First-principles data

At the r2SCAN+rVV10 level, Pnma LaYO3(001) on Immm K2PtS2(011) shows a work of separation of 0.61 J/m², a shortest distance across of 2.50 Å and an interface dipole of 0.89 eV.
At the r2SCAN+rVV10 level, a face-centered cubic Al(100)/hexagonal Yb$_{3}$Si$_{5}$(10$\bar{1}$0) junction shows a work of separation of 1.71 J/m² and a shortest distance across of 2.48 Å.
At the r2SCAN+rVV10 level, an α-CaF$_{2}$(110)/bixbyite Ho$_{2}$O$_{3}$(110) junction shows a work of separation of 2.11 J/m², a shortest distance across of 2.21 Å and an interface dipole of -0.09 eV.
At the r2SCAN+rVV10 level, a cubic BP(110)/cubic ZnS(110) junction shows a work of separation of 1.02 J/m², a shortest distance across of 1.93 Å and an interface dipole of 0.89 eV.
According to r2SCAN+rVV10, a tetragonal XeF$_{2}$(110)/rhombohedral Bi$_{2}$Te$_{3}$(0001) junction has a work of separation of 0.18 J/m², a shortest distance across of 3.48 Å and an interface dipole of -0.16 eV.
At the r2SCAN+rVV10 level, an orthorhombic LaScO$_{3}$(100)/rhombohedral BaTiO$_{3}$(11$\bar{2}$0) junction shows a work of separation of 2.77 J/m², a shortest distance across of 2.00 Å and an interface dipole of -0.06 eV.
At the r2SCAN+rVV10 level, a tetragonal Pt$_{2}$Si(101)/tetragonal MoO$_{2}$(001) junction shows a work of separation of 1.33 J/m², a shortest distance across of 2.53 Å and a contact potential of 0.85 eV.
At the r2SCAN+rVV10 level, a hexagonal WN(0001)/zircon-type CaCrO$_{4}$(100) junction (remark: this method failed a lab check: work of separation) shows a work of separation of 2.56 J/m².
According to r2SCAN+rVV10, a trigonal Ta$_{2}$C(0001)/monoclinic GaTe(20$\bar{1}$) junction (remark: this method failed a lab check: work of separation) has a work of separation of 2.01 J/m².
According to r2SCAN+rVV10, a face-centered cubic Al(111)/tetragonal Sn(100) junction has a work of separation of 1.21 J/m², a shortest distance across of 2.85 Å and a contact potential of 0.05 eV.
At the r2SCAN+rVV10 level, a hexagonal Nb$_{2}$AlC(0001)/cubic Fe(111) junction shows a work of separation of 4.34 J/m², a shortest distance across of 2.34 Å and a contact potential of 1.04 eV.
At the r2SCAN+rVV10 level, an orthorhombic PtGe(001)/orthorhombic SrZrO$_{3}$(010) junction (remark: this method failed a lab check: work of separation) shows a work of separation of 1.26 J/m².
At the r2SCAN+rVV10 level, a tetragonal Pd$_{4}$Se(100)/monoclinic As$_{2}$Te$_{3}$(001) junction (remark: this method failed a lab check: work of separation) shows a work of separation of 2.39 J/m².
At the r2SCAN+rVV10 level, a TaN(10$\bar{1}$1) [P$\bar{6}$m2]/orthorhombic PtSi(101) junction shows a work of separation of 3.81 J/m², a shortest distance across of 2.57 Å and a contact potential of -0.70 eV.
At the r2SCAN+rVV10 level, two-layer CaPSe$_{3}$ (remark: this method failed a lab check: work of separation) shows a work of separation of 0.218 J/m².
According to r2SCAN+rVV10, Pm-3m ThTe(110) on Cmc21 Zn2PN3(100) (remark: this method failed a lab check: work of separation) has a work of separation of 1.45 J/m².
According to r2SCAN+rVV10, an orthorhombic Ti$_{3}$B$_{4}$(001)/cubic ZrRu(110) junction has a work of separation of 3.68 J/m², a shortest distance across of 2.48 Å and a contact potential of -0.51 eV.
According to r2SCAN+rVV10, a tetragonal CuInSe$_{2}$(103)/tetragonal AgGaS$_{2}$(103) junction has a work of separation of 1.52 J/m², a shortest distance across of 2.27 Å and an interface dipole of -0.67 eV.
At the r2SCAN+rVV10 level, the ZrO$_{2}$(001) (tetragonal zirconia structure)–Pt(111) interface (remark: this method failed a lab check: a work of adhesion's change between two substrates) shows a work of separation of 1.11 J/m², a work of adhesion (at most twice the metal's surface energy) of 1.11 J/m² and a contact angle of 118 degrees.
According to r2SCAN+rVV10, the WB(110) (α-MoB type)–Ag(001) interface has a work of separation of 2.17 J/m², a work of adhesion (at most twice the metal's surface energy) of 2.17 J/m², a contact angle of 47 degrees and a spacing of 2.03 Å.
According to r2SCAN+rVV10, a tetragonal CrO$_{2}$(100)/tetragonal SnF$_{4}$(001) junction (remark: this method failed a lab check: work of separation) has a work of separation of 0.65 J/m².
According to r2SCAN+rVV10, the HfO$_{2}$(111) (baddeleyite structure)–Na(110) interface (remark: this method failed a lab check: a work of adhesion's change between two substrates) has a work of separation of 0.64 J/m², a work of adhesion (at most twice the metal's surface energy) of 0.53 J/m² and a contact angle of 0 degrees.
At the r2SCAN+rVV10 level, P4/mmm TiAl(110) on Cmcm Nb2B3(010) shows a work of separation of 3.71 J/m², a shortest distance across of 2.50 Å and a contact potential of 0.00 eV.
At the r2SCAN+rVV10 level, the Ta$_{3}$N$_{5}$(011) (pseudobrookite type)–Bi(0001) interface (remark: this method failed its lab check) shows a work of separation of 0.46 J/m² and a work of adhesion (at most twice the metal's surface energy) of 0.46 J/m².